{"formula": "In2AsSb", "sg": "C222", "case": "-1% uniaxial strain along [100]", "xc": "PET-OMat-S (machine-learned potential)", "energy relative to the unstrained cell [meV/atom]": 1.206, "uniaxial stress, positive in tension [GPa]": -1.490}
{"formula": "Na2Si2O5", "sg": "#123", "case": "ε_biax = +0.5% in the (100) plane", "xc": "PBE", "energy relative to the unstrained cell [meV/atom]": -0.314, "mean in-plane stress, positive in tension [GPa]": -1.426}
{"formula": "InHF2", "sg": "#123", "case": "ε_biax = -0.8% in the (001) plane", "xc": "PET-OMAD-S+D3(BJ) (machine-learned potential)", "energy relative to the unstrained cell [meV/atom]": 1.720, "mean in-plane stress, positive in tension [GPa]": -2.170}
{"formula": "Mg3ZnO4", "sg": "C2/m", "case": "-3.6% biaxial strain in the (001) plane", "xc": "vdW-DF-C09", "energy relative to the unstrained cell [meV/atom]": 30.91, "mean in-plane stress, positive in tension [GPa]": -15.29}
{"formula": "AuTe2I", "sg": "#51", "case": "ε_biax = -1.5% in the (010) plane", "xc": "PBE+D3(BJ)", "energy relative to the unstrained cell [meV/atom]": 2.958, "mean in-plane stress, positive in tension [GPa]": -1.028}
{"formula": "Li3CuB4C4", "sg": "#10", "case": "uniaxial [001] strain of +1.5%", "xc": "PBE", "energy relative to the unstrained cell [meV/atom]": 0.298, "uniaxial stress, positive in tension [GPa]": 0.965}
{"formula": "In2GaSe2S", "sg": "#8", "case": "ε_biax = +2.4% in the (100) plane", "xc": "PET-OMat-S+D3(BJ) (machine-learned potential)", "energy relative to the unstrained cell [meV/atom]": 4.752, "mean in-plane stress, positive in tension [GPa]": 1.150}
{"formula": "NaLaTi2O6", "sg": "#121", "case": "ε_biax = -1.2% in the (100) plane", "xc": "PBEsol", "energy relative to the unstrained cell [meV/atom]": 3.924, "mean in-plane stress, positive in tension [GPa]": -4.681}
{"formula": "Mn6AuGaC2", "sg": "#123", "case": "ε_biax = +0.5% in the (100) plane", "xc": "SevenNet-l3i5 (machine-learned potential)", "energy relative to the unstrained cell [meV/atom]": 0.496, "mean in-plane stress, positive in tension [GPa]": 1.323}
{"formula": "YPbPS", "sg": "#123", "case": "ε_biax = -1.2% in the (001) plane", "xc": "SevenNet-0 (machine-learned potential)", "energy relative to the unstrained cell [meV/atom]": 4.214, "mean in-plane stress, positive in tension [GPa]": -2.365}
{"formula": "shandite Ni3Pb2S2", "case": "(0001)-plane biaxial strain: +3%, cell clamped out of plane", "xc": "SevenNet-l3i5 (machine-learned potential)", "energy relative to the unstrained cell [meV/atom]": 12.86, "mean in-plane stress, positive in tension [GPa]": 3.384}
{"formula": "4H-ZnS", "case": "ε_biax = -4.5% in the (0001) plane", "xc": "PBE", "energy relative to the unstrained cell [meV/atom]": 40.95, "mean in-plane stress, positive in tension [GPa]": -7.398}
{"formula": "LiNO3", "sg": "#167", "case": "uniaxial [11-20] strain of +1%", "xc": "PBEsol+D3(BJ)", "energy relative to the unstrained cell [meV/atom]": 0.300, "uniaxial stress, positive in tension [GPa]": 1.008}
{"formula": "Bi2RuFeO6", "sg": "#146", "case": "uniaxial [0001] strain of +3.6%", "xc": "MACE-MPA-0 (machine-learned potential)", "energy relative to the unstrained cell [meV/atom]": 4.256, "uniaxial stress, positive in tension [GPa]": 2.884}
{"formula": "Al5P3As2", "sg": "#119", "case": "(110)-plane biaxial strain: -2.25%, cell clamped out of plane", "xc": "rSCAN", "energy relative to the unstrained cell [meV/atom]": 13.68, "mean in-plane stress, positive in tension [GPa]": -4.739}
{"formula": "SrCu2N2", "sg": "#10", "case": "ε_biax = -0.75% in the (010) plane", "xc": "SevenNet-0 (machine-learned potential)", "energy relative to the unstrained cell [meV/atom]": 0.856, "mean in-plane stress, positive in tension [GPa]": -1.297}
{"formula": "Mg2GeO4", "sg": "#164", "case": "uniaxial [11-20] strain of -1.6%", "xc": "PET-MAD-S 1.6+D3(BJ) (machine-learned potential)", "energy relative to the unstrained cell [meV/atom]": 1.444, "uniaxial stress, positive in tension [GPa]": -2.692}
{"formula": "Ba3SrO4", "sg": "#221", "case": "uniaxial [001] strain of +1.5%", "xc": "rigid-ion Morse (force field)", "energy relative to the unstrained cell [meV/atom]": 1.803, "uniaxial stress, positive in tension [GPa]": 1.876}
{"formula": "Zr2Rh2BiSb", "sg": "#160", "case": "uniaxial [0001] strain of +1%", "xc": "MACE-MPA-0 (machine-learned potential)", "energy relative to the unstrained cell [meV/atom]": 1.133, "uniaxial stress, positive in tension [GPa]": 1.681}
{"formula": "L10 TiAl", "case": "(100)-plane biaxial strain: +2.4%, cell clamped out of plane", "xc": "MACE-MPA-0 (machine-learned potential)", "energy relative to the unstrained cell [meV/atom]": 16.34, "mean in-plane stress, positive in tension [GPa]": 6.370}
{"formula": "Mg2SiGeO6", "sg": "#146", "case": "ε_biax = +0.5% in the (0001) plane", "xc": "MACE-MPA-0+D3(BJ) (machine-learned potential)", "energy relative to the unstrained cell [meV/atom]": 0.699, "mean in-plane stress, positive in tension [GPa]": 2.385}
{"formula": "GaSb", "sg": "#119", "case": "-2.25% strain along [110], no Poisson relaxation", "xc": "RPBE", "remark": "doubtful", "energy relative to the unstrained cell [meV/atom]": 4.012}
{"formula": "YScIn2N4", "sg": "#8", "case": "ε_biax = +1% in the (100) plane", "xc": "LDA", "energy relative to the unstrained cell [meV/atom]": 3.059, "mean in-plane stress, positive in tension [GPa]": 3.884}
{"formula": "Zr3WRu2Si3", "sg": "#38", "case": "(001)-plane biaxial strain: +3%, cell clamped out of plane", "xc": "PET-OMAD-S (machine-learned potential)", "energy relative to the unstrained cell [meV/atom]": 34.85, "mean in-plane stress, positive in tension [GPa]": 11.02}
{"formula": "θ-Al2O3", "case": "under +1.12% shear between [001] and [010]", "xc": "rigid-ion Morse (force field)", "energy relative to the unstrained cell [meV/atom]": 0.241, "shear stress [GPa]": 0.772}
{"formula": "HfNbTi2O8", "sg": "#8", "case": "ε_biax = -0.8% in the (100) plane", "xc": "SevenNet-l3i5 (machine-learned potential)", "energy relative to the unstrained cell [meV/atom]": 1.174, "mean in-plane stress, positive in tension [GPa]": -1.750}
{"formula": "brookite TiO2", "sg": "#61", "case": "-1.5% strain along [010], no Poisson relaxation", "xc": "PBE", "energy relative to the unstrained cell [meV/atom]": 2.482, "uniaxial stress, positive in tension [GPa]": -4.336}
{"formula": "cubic double perovskite Ba2ZnWO6", "case": "uniaxial [110] strain of -2.4%", "xc": "PET-MAD-S 1.6+D3(BJ) (machine-learned potential)", "energy relative to the unstrained cell [meV/atom]": 4.710, "uniaxial stress, positive in tension [GPa]": -4.787}
{"formula": "CaMgAsI", "sg": "#25", "case": "ε_biax = +2% in the (001) plane", "xc": "AM05", "energy relative to the unstrained cell [meV/atom]": 2.512, "mean in-plane stress, positive in tension [GPa]": 0.558}
{"formula": "cadmoselite (CdSe)", "case": "uniaxial [11-20] strain of +3%", "xc": "MACE-MPA-0+D3(BJ) (machine-learned potential)", "energy relative to the unstrained cell [meV/atom]": 2.470, "uniaxial stress, positive in tension [GPa]": 0.907}
{"formula": "NiAl", "sg": "#166", "case": "uniaxial [1-100] strain of -0.8%", "xc": "MEAM (force field)", "energy relative to the unstrained cell [meV/atom]": 0.264, "uniaxial stress, positive in tension [GPa]": -0.842}
{"formula": "Co3NiSi8", "sg": "#12", "case": "(001)-plane biaxial strain: +1%, cell clamped out of plane", "xc": "GFN1-xTB (tight binding)", "energy relative to the unstrained cell [meV/atom]": 2.738, "mean in-plane stress, positive in tension [GPa]": 2.961}